Crystal & Case & Method & Shortest silicon-silicon bond from adsorbate to surface [Å] & Maximum Si-H bond length within the adsorbate [Å] & Largest Si-Si bond length inside the adsorbate [Å] \\
\hline
SiH3SiH2SiH2 on tetragonal WSi2(112), Si-terminated, precovered with N(CH3)2 (4.0 nm⁻²) & A = 1.24 nm² & rev-vdW-DF2 & 2.37 & 1.50 & 2.36 \\